Simulation summary

With SevenNet-l3i5 (machine-learned potential), we obtain for In₂Pd₃Ag₃Au₂ in Pm, no. 6 (remark: doubtful: the cell and its end members may not have kept one structure) an energy of mixing from AuAg3In and AuPd3In in the R3m structure of -23.09 meV/atom.

With LAK, we obtain for In₂Pd₅AgAu₂ in Pm, no. 6 (remark: doubtful: it includes the strain energy of another functional's geometry) an energy of mixing from AuAg3In and AuPd3In in the R3m structure of -48.81 meV/atom.